DFT results

According to HSE06 ΔSCF on r2SCAN+rVV10 geometries, an N atom (in C4H12HfN2; bonded to 2 C and Hf, and to Zn of the surface) of the adsorbed product of the step Hf(NMe2)3* → Hf(NMe2)2* + NMe2* (earlier: Hf(NMe2)4 dissociates at its bond to NMe2) on bare amorphous InGaZnO4 (coverage 0.86 per nm²) (remark: not checked against measurements; one small patch, and a learned potential made the glass; the product may have lower forms) has a N 1s XPS peak shift in binding energy, with N bonded to 2 C and one Hf in vapor-phase Hf(NMe2)4 set to zero of 1.14 eV.
At the r2SCAN+rVV10 level, the reaction O-H* + O-SnMe(NMe2)2* → (O)2SnMe(NMe2)* + HNMe2 (later ligand exchange; following O-H* + SnMe(NMe2)3 → O-SnMe(NMe2)2* + HNMe2; the grafted Sn is bonded to one O of the surface) on amorphous SiO2 with 4.1 × 10¹⁴ OH groups/cm² (1.45 nm² cell) (remark: one patch of a glass that a learned potential made) shows a highest occupied orbital energy E_HOMO of the reacted slab (vacuum level at zero, any gaseous product desorbed) of -5.40 eV, a slab LUMO energy relative to vacuum after the reaction step (any gaseous product removed) of -1.71 eV and a difference in surface-normal dipole per cell, reacted surface without any gaseous product minus the step's starting surface (positive towards the vacuum) of -0.34 e Å.
According to HSE06 band edges on the r2SCAN+rVV10 line-up, a shorted capacitor of tetragonal (P42/nmc) Hf0.5Zr0.5O2 (100) between Ni(001) electrodes (8 cation planes thick, ordered alloy, clamped to the polar phase's lattice, pseudocubic indices, fourfold axis in the plane along the polar phase's long axis, fcc Ni strained to fit the film, abrupt single-domain model) (remark: this method missed its lab check) has a Φ_Bn averaged over both interfaces of 1.65 eV and a (Φ_p,top + Φ_p,bottom)/2 of 4.34 eV.
According to HSE06, a K-on-Ga substitution (KGa) in β-gallium sesquioxide (C2/m, no. 12) (charge +1, spin 3/2, on the Ga site with 4 O at a mean 1.84 Å, about C1 symmetry, nucleus: Ga with 6 O at 1.88 to 2.11 Å, 5.07 Å from the atom with the most spin) (remark: a lower, rearranged state exists) has a C_Q(⁶⁹Ga) of -23.4 MHz, an EFG asymmetry parameter η of 0.82, a spin-up minus spin-down electron count in the atom's Voronoi cell of -0.010 electrons, a N_s↑ − N_s↓ in the atom's PAW sphere of -0.006 electrons and a PAW-sphere p spin population of the atom of -0.010 electrons.
At the PBEsol at r2SCAN's lattice level, Ga on Si's site next to interstitial O in zinc-blende SiGe (F-43m) (an ordered alloy, charge -1, Cs symmetry, local vibrational mode: the 3rd highest of 3, in a phonon gap) (remark: its lab check passed, but had no case like this) shows a harmonic vibrational frequency (64-site supercell, single k-point) of 245 cm-1.
At the PBEsol ΔSCF on r2SCAN+rVV10 geometries level, a C atom (bonded to H, 2 C and Mg; C-C 1.39 to 1.49 Å, C-Mg 2.28 Å) of intact adsorbed MgCp2 on fluorinated monoclinic HfO2(-111) surface (18.3 F/nm²) (coverage 0.76 per nm²) (remark: its lab check passed, but had no case like this; the surface is metastable, as it has a lower form; partly dissociated, with a bond stretched by over 18%; a bond of the surface opens) shows a C 1s core ionization energy (relative to the vacuum level of the surface with no adsorbate, calibrated using one experimental peak) of 291.03 eV.
According to r2SCAN+rVV10//rev-vdW-DF2, the reaction HCOOH* → HCOO* + H* on Ru(0001) precovered with 11.8 F per nm² (1.02 nm² cell) (remark: not checked against measurements) has a surface reaction energy ΔE, each adsorbate in its own cell of 0.94 eV.
At the rev-vdW-DF2 level, the band of the N-H stretch of weakly hydrogen-bonded NH bonded to two Si (2 modes per cell) at the reacting site before the step N-H* + SiHCl3 → N-SiHCl2* + HCl on β-Si3N4(0001) with surface densities of 6.0 nm⁻² for NH2 and 6.0 nm⁻² for NH (1.5 nm² cell) (remark: such values missed their lab check in r2SCAN+rVV10) shows an intensity-weighted band center in the harmonic approximation of 3260 cm-1.